DFT results

compound & symmetry & case & experiment & method & remark & result \\
\hline
AlGaSnO$_{5}$ & P2/m & - & - & PBEsol & doubtful: it includes the strain energy of another functional's geometry & E$_{f}$ -2.16 eV atom⁻¹ \\
YGa3N4 & Pm-3m & - & - & LDA & - & C11 286.6 GPa; C12 148.9 GPa; C44 144.3 GPa \\
L10 AuCu & P4/mmm & (001) in-plane biaxial strain of +1% & - & PBE+SOC & doubtful & mean Fermi velocity ⟨v$_{F}$⟩ 9.173 10⁵ m/s \\
Mn$_{2}$CuAgIn$_{8}$ & P422 & - & - & PBE & - & DOS near E$_{F}$ (about ±0.4 eV) 0.500 states/eV per atom; highest spin magnetic moment among all atomic sites 3.144 Bohr magnetons \\
SnSi11 & P3m1 & - & - & SevenNet-l3i5 (machine-learned potential) & - & volume per atom 21.5 Å3/atom \\
W3MoO12 & P4mm & - & - & PBEsol & - & volume per atom 13.9 Å3/atom \\
PbSnI$_{6}$ & R3 & - & - & PBEsol+D3(BJ) & - & volume per atom 37.2 Å3/atom \\
scandium orthoaluminate & R$\bar{3}$c & - & ScAlO3 (perovskite, Pnma): density 4.28 g/cm³ & PBE & - & crystal density 4.104 g/cm³; mean nearest-neighbour (NN) spacing 1.930 Å; cell length a 5.165 Å; c-axis lattice parameter 12.60 Å; avg. NN distance at the Al site (6 neighbors) 1.902 Å \\
ordered Sn$_{0.5}$Ge$_{0.5}$S & Pmn2$_{1}$ & - & - & GW (G₀W₀@PBE) & - & theoretical band gap E$_{g}$ 1.03 eV \\
MgV$_{2}$Nb$_{2}$O$_{9}$ & Cmc2$_{1}$ & - & - & PBE+U & - & cell length a 23.26 Å; b 5.086 Å; c-axis lattice parameter 5.338 Å \\
Ru$_{2}$CoCuAl$_{2}$ & P4/mmm & - & - & PBE & - & DOS near E$_{F}$ (about ±0.2 eV) 1.129 states/eV per atom; isotropically averaged Drude plasma energy 4.700 eV; Drude plasma frequency for light polarized in the basal plane 5.252 eV; direction-averaged ρλ 7.859 10⁻¹⁶ Ω m²; ab-plane ρ × λ 6.594 10⁻¹⁶ Ω m²; product of resistivity and electron mean free path along the c direction 12.75 10⁻¹⁶ Ω m² \\
ordered CuS$_{0.5}$Se$_{0.5}$ & P3m1 & ε_[0001] = +1.5%, uniaxial & - & MACE-MPA-0 (machine-learned potential) & - & volume per atom 18.8 Å3/atom \\
ordered GaP$_{0.5}$As$_{0.25}$Sb$_{0.25}$ & Pmm2 & - & - & PBE & doubtful: the gap is so narrow that the bands may be inverted & CBM effective mass 0.03 mₑ \\
HfSn$_{2}$S$_{5}$Se & - & 2D slab, +0.75% equibiaxial in-plane strain & - & r2SCAN & doubtful & VBM depth below vacuum 6.73 eV \\
ZnCu$_{2}$ & I4/mmm & (001) in-plane biaxial strain of +2% & - & PET-MAD-S 1.6 (machine-learned potential) & without LO-TO splitting & highest phonon wavenumber at q = 0 (without LO–TO splitting) 201 1/cm \\
beryllium & P6$_{3}$/mmc & - & C33 336.4 GPa (hcp, single crystal, 298 K), C44 154.9 GPa (hcp, single crystal, 298 K) & PBEsol & - & C33 382.5 GPa; C44 168.2 GPa; isotropically averaged Drude plasma energy 5.747 eV; Drude plasma frequency for light polarized in the basal plane 6.116 eV; Drude plasma energy ħω_p along the c axis 4.928 eV; direction-averaged ρλ 18.74 10⁻¹⁶ Ω m² \\
Au$_{4}$AgPdSn$_{6}$ & P3m1 & - & - & PET-OMat-S (machine-learned potential) & without LO-TO splitting & highest phonon wavenumber at q = 0 (without LO–TO splitting) 181 1/cm \\
MoS2 & - & sheet & - & HSE06 & - & theoretical band gap E$_{g}$ 2.15 eV \\
ordered Hg$_{0.25}$Zn$_{0.75}$S$_{0.75}$Se$_{0.25}$ & P3m1 & - & - & PW91 & - & theoretical band gap E$_{g}$ 0.71 eV \\
cuprous aluminum chloride & P2/m & ε_[100] = +1.2%, uniaxial & - & PBE+D3(BJ) & - & CBM effective mass 0.47 mₑ \\
Co2P & Pnma & -1.5% uniaxial strain along [001] & - & SevenNet-0 (machine-learned potential) & - & strain energy 1.343 meV per atom; axial stress under uniaxial loading (tensile positive) -2.673 GPa \\
CoNi$_{3}$O$_{4}$ & P2/m & ε_[100] = +1.5%, uniaxial & - & PBE+U & - & highest spin magnetic moment among all atomic sites 2.617 Bohr magnetons \\
HfNbO₆Sr₂ & P4/mmm & 5 GPa & - & PBEsol & - & theoretical band gap E$_{g}$ 0.00 eV \\
Al$_{3}$NAsSb & P3m1 & - & - & LDA & - & min. optical phonon freq. at Γ (imag. as negative) 47.82 1/cm \\